Formula	System	Method	Remark	Result
InGaZnO4 (amorphous, low density, 5.53 g/cm³)	O atom (bonded to 2 In, 1 Ga and 1 Zn; 3.49 Å from the defect) at interstitial H (charge +1; as a hydroxyl; nearest metals In at 2.5 Å, Zn at 2.6 Å, Zn at 2.8 Å, Ga at 2.9 Å and Zn at 3.2 Å)	HSE06 on r2SCAN geometries	such values missed their lab check; a learned potential made the glass	quadrupole coupling C_Q of ¹⁷O -2.32 MHz
a-SiO2 with 4.1 Si-CH3 groups/nm²	etch step (*O)2Si(CH3)2 + HF(g) → (*O)SiF(CH3)2 + *OH (HF breaking the Si-O back bond), cleavage of the 1.65 Å bond of the Si initially coordinated by O at 1.64 and 1.65 Å and C at 1.84 and 1.85 Å, cell area 1.45 nm²	RPBE//r2SCAN+rVV10	not checked against measurements; one patch of a glass that a learned potential made; one site of one small amorphous model	adsorption energy before reaction (negative if bound) -0.18 eV; reaction energy (from the separated reactants to the product, at the best site found) -1.55 eV